Simulation summary

optB88-vdW//rev-vdW-DF2 predicts that CH3CH(CH3)OH(ads) on Si-terminated TiSi2(111), C54 phase (remark: the same calculation in rev-vdW-DF2 missed its lab check) has an E_ads (negative if bound) of -0.62 eV and a formation energy relative to CH4(g), H2O(g) and H2(g) of 1.50 eV.

r2SCAN+rVV10//PBE0-D3(BJ) predicts that the gas-phase reaction Al(N(CH3)2)Br2 → AlBr2 + N(CH3)2 (remark: not checked against measurements) has a molar reaction enthalpy at 298 K of 353.8 kJ mol⁻¹.